{"compound": "Pb2HgSr4", "space_group": "#166", "system": "(11-20)-oriented surface, 8.5 Å thick film", "method": "DFT-PBEsol", "ionization energy [eV]": 3.1}
{"compound": "ReCsF6", "space_group": "#148", "system": "(11-20)-oriented surface, 4.0 Å thick film", "method": "DFT-r2SCAN", "ionization energy [eV]": 6.0}
{"compound": "NaO", "space_group": "Cmce", "system": "(110) surface, 8.6 Å film", "method": "DFT-PBEsol", "ionization energy [eV]": 3.2}
{"compound": "CaWO4", "space_group": "I41/a", "system": "(101) surface, 14.2 Å film", "method": "DFT-PBEsol", "ionization energy [eV]": 6.2}